With r2SCAN+rVV10, we obtain for vacancy-compensated Dy-doped Pca2₁ Hf0.5Zr0.5O2, Dy on 6.25% of cation sites and vacancies on 1.56% of O sites (fully relaxed Hf15Zr15Dy2O63 supercell, one special quasi-random structure) a mean Bader charge of Dy of 2.19 e, a mean Bader charge of Hf of 2.73 e, a mean Bader charge of Zr of 2.69 e and a mean Bader charge of O of -1.36 e. Calculations on O trapped at a vacancy in W in Pm-3n (the lowest of the inequivalent W sites, O next to 4 W, including the vacancy's formation, O taken from O2 gas) with r²SCAN (remark: not checked against measurements) yield a solution energy (without zero-point energy) of 1.69 eV and a solution energy (with zero-point energy) of 1.71 eV. With harmonic transition-state theory on r2SCAN+rVV10//rev-vdW-DF2, we obtain for the reaction CH2NCH* → CH2NC* + H* on Si-terminated NiSi2(111) (remark: the same calculation in rev-vdW-DF2 missed its lab check on barriers) a log10 of the backward rate constant in s⁻¹ (300 °C, per site at unit coverages) of 4.7. With RPBE-D3//r2SCAN+rVV10, we obtain for amorphous Al2O3 bearing 7.2 OH per nm², with adsorbed H2O2 (coverage 0.90 × 10¹⁴ cm⁻², molecular state) (remark: not checked against measurements; one small patch, and a learned potential made the glass; the surface is metastable, as it has a lower form) an adsorption energy (negative if bound) of -1.12 eV. With r²SCAN, we obtain for cleavage through a sheet of Y on Al sites in the (10-10) plane of AlN in P63mc (wurtzite structure, 1.62 Y per nm² or 1 per 4 primitive cells of the plane, neutral cell, cut between atomic planes 1.79 Å apart, with Al and N outermost on both sides, with Y on the relaxed surface after cleaving) (remark: may depend on the slab's thickness; on a k-mesh that may miss the band edges) a theoretical band gap of the slab (with its surface states) of 2.79 eV. Calculations on the gas-phase reaction SiPh4 → SiPh3 + Ph with a collision-limit estimate on PBE0-D3(BJ) (remark: not checked against measurements) yield a log10 of an upper bound on the high-pressure rate constant in s⁻¹ (200 °C) of -23.9, a log10 of an upper bound on the high-pressure rate constant in s⁻¹ (300 °C) of -16.1 and a log10 of an upper bound on the high-pressure rate constant in s⁻¹ (400 °C) of -10.6. With transition-state theory on r2SCAN+rVV10, we obtain for the reaction O-H* + Ru(EtCp)2 → O-Ru(EtCp)* + EtCpH (Ru(EtCp)2 = bis(ethylcyclopentadienyl)ruthenium) at a full inhibitor layer of benzotriazole (bound by benzotriazole + OH* → C6H4N3* + H2O; 2.1 per nm²) on amorphous SiO2 with 4.1 OH per nm² (1.45 nm² cell, gas at 10 Pa) (remark: not checked against measurements; one patch of a glass that a learned potential made; the separated products may be too high; the slab has a lower form; with estimated vibrations) a Arrhenius activation energy of desorption of the gaseous product (250 °C) of 1.00 eV, a log10 of the prefactor of desorption of the gaseous product in s⁻¹ (250 °C) of 17.7 and a log10 of the rate constant of desorption of the gaseous product in s⁻¹ (250 °C) of 8.1. With GGA-PBEsol, we obtain for MoNi4 in I4/m (r2SCAN structure) a product ρλ of resistivity and mean free path (constant mean free path, along a) of 11.8 ×10⁻¹⁶ Ω m², a product ρλ of resistivity and mean free path (constant mean free path, along c) of 8.93 ×10⁻¹⁶ Ω m² and a product ρλ of resistivity and mean free path (constant mean free path, from the conductivity's mean over directions) of 10.7 ×10⁻¹⁶ Ω m². Calculations on O-vacancy defect near the interface between Al2O3 and GaN(0001) (1.1 Å into amorphous Al2O3 from interface 2 (N face, (000-1), of GaN), site bonded to 3 Al) with TASK (remark: one site in one model; shallow levels aren't counted; a nearby site is lower; a lower state of another sort isn't counted; the defect moves or rebonds away from this site; a lower structure may be missing) yield a stable charge with the Fermi level at the VBM of GaN of 2 e and a stable charge with the Fermi level at the CBM of GaN of 0.00 e. With r2SCAN ΔSCF on HSE06 geometries, we obtain for an O atom (bonded to 1 In at 2.08 Å and 2 Hf at 2.08 to 2.21 Å; 1.0 Å into the amorphous HfO2 from the interface) in a stack of amorphous HfO2 on amorphous InGaZn4O7 (remark: atoms' shifts narrowly missed their lab check; one small model of the interface; includes this model's interface dipole) a core-level O 1s binding-energy shift (relative to the mean line inside the amorphous InGaZn4O7) of -0.81 eV. Calculations on one impact of a neutral 5 eV H atom on bare Cu(111) surface (θ_i = 0° from the normal, aim point 0.1 Å off the topmost Cu, impact parameter b = 0.10 Å (top Cu) and 1.36 Å (Cu, 2.1 Å deep), T_slab = 0 K, depth = 0 at the topmost host atom, positive downward) with r2SCAN molecular dynamics (remark: the total energy wasn't well conserved; one trajectory, not a mean; leaves out the loss to the electrons, which may be larger) yield a gain in potential energy (at 10.3 fs) of -1.21 eV and a gain in potential energy (at 51 fs) of 0.24 eV. With r²SCAN, we obtain for the 180° domain wall on (010) in polar orthorhombic (Pca21) Hf0.5Zr0.5O2 (with the tetragonal pattern reversed and the polar layers in register, which is locally Pbca, cations ordered in planes that alternate along c, at -3% biaxial strain across the polar axis) (remark: not checked against measurements) a change in polarization across the wall (with oxygen crossing the cation plane) of 131.4 μC/cm². Calculations on gaseous RuCp(allyl)(CO) (name: (allyl)(carbonyl)(cyclopentadienyl)ruthenium) with r2SCAN-D4//ωB97X-D3(BJ) (remark: not checked against measurements) yield a vertical ionization energy of 7.68 eV and an adiabatic ionization energy of 7.14 eV. Calculations on the exchange reaction CuI(g) + BH3(g) → CuH(g) + BH2I(g) with collision-limit rate theory on ωB97M-V//ωB97X-D3(BJ) (remark: not checked against measurements; no saddle was found, and the real rate may be far lower; one step's saddle wasn't found in DFT) yield a log10 of an upper bound on the rate constant in cm³ molecule⁻¹ s⁻¹ (100 °C, high-pressure limit) of -21.9, a log10 of an upper bound on the rate constant in cm³ molecule⁻¹ s⁻¹ (200 °C, high-pressure limit) of -19.2, a log10 of an upper bound on the rate constant in cm³ molecule⁻¹ s⁻¹ (300 °C, high-pressure limit) of -17.4 and a log10 of an upper bound on the rate constant in cm³ molecule⁻¹ s⁻¹ (400 °C, high-pressure limit) of -16.1. Calculations on the vacancy–Li complex (V_O–Li_Zn) in indium gallium zinc oxide in P2/m (ordered cation arrangement, at the O site with 3 In and 1 Zn nearest neighbours, mean distance 2.12 Å, net magnetization 0 μB in charge state +1 and 1 μB in charge state 0, metastable structure in charge state +1) with r²SCAN (remark: one charge is never the lowest (negative U); one charge would lose its carrier to a band; such barriers missed their lab check, and real ones can be far lower) yield a classical capture barrier from the configuration-coordinate curves (hole capture at charge 0) of 0.24 eV. Calculations on gaseous MoO2Cl2(NHMe2) (name: dichloro(dimethylamine)dioxomolybdenum) with ωB97M-V//ωB97X-D3(BJ) yield a Mo 4d share of the extra electron's orbital in the relaxed anion of 62 %, a O 2p share of the extra electron's orbital in the relaxed anion of 20 %, a Cl 3p share of the extra electron's orbital in the relaxed anion of 12 %, a share of the extra electron's orbital in the relaxed anion that lies outside the free atoms' occupied shells of 5 % and a root-mean-square radius of the extra electron's orbital in the relaxed anion of 1.6 Å.